Simulation summary

With PET-OMAD-S (machine-learned potential), we obtain for Sc2CaO4 in Pnma (+4.5% uniaxial strain along [010]) a ΔE vs. the undeformed cell of 19.57 meV/atom and a uniaxial stress (+ tensile, − compressive) of 11.64 GPa.